crystal & symmetry & system & functional & result \\
\hline
K$_{2}$HgO$_{2}$ & I4/mmm & (2 1 1) surface & r2SCAN+rVV10 & γ$_{surf}$ 0.41 J m⁻² \\
WSi & P4/nmm & (1 0 3) surface & r²SCAN & γ$_{surf}$ 2.76 J m⁻² \\
CrSiS$_{3}$ & R$\bar{3}$ & - & the RPA on parting layers (on PBEsol's orbitals, with r2SCAN+rVV10's spacing and relaxation) & E$_{exf}$ (RPA) 17.5 meV/Å^2 \\
Rh$_{4}$Zn$_{3}$Al & I4/mmm & - & r²SCAN & ΔE$_{f}$ -0.66 eV per atom \\
magnesium cobalt pyrophosphate (MgCoP$_{2}$O$_{7}$) & C2 & - & r2SCAN+U & ΔE$_{f}$ -2.50 eV per atom \\
gamma-yttrium disilicate & - & chlorine in an interstitial position (Cl$_{\mathrm{i}}$) & r2SCAN, against HSE06's band edges & donor level below the CBM 4.97 eV; acceptor ionization energy ΔE$_{A}$ from the valence band edge 2.18 eV; depth ΔE of the deepest defect level from the closer of E$_{c}$ and E$_{v}$ 2.18 eV \\
spinel Y$_{2}$CdSe$_{4}$ & - & start: r²SCAN & G₀W₀@r2SCAN & minimum direct G0W0 band gap (r2SCAN starting point) 2.03 eV; energy difference between the lowest direct and fundamental quasiparticle gaps (G₀W₀, r²SCAN starting point) 0.00 eV \\
arsenopyrite-type FeSbS & - & - & HSE06 with spin-orbit coupling where it matters, averaged at 300 K, over all directions & avg. m$_{h}$* at the HSE06 level 0.73 m_0 \\